Simulation summary

1. CdPbO₂ (space group P4mm): PBE+D3(BJ) ΔHf -0.94 eV per atom
2. TaMoS₂Se₂ (space group P-6m2): LDA (remark: doubtful: it includes the strain energy of another functional's geometry) ΔHf -0.90 eV per atom
3. Pd₃AgCu₂Sn₂ (space group Pm): WC ΔHf -0.27 eV per atom
4. InGaS2 (space group P4/mmm): r²SCAN ΔHf -0.49 eV per atom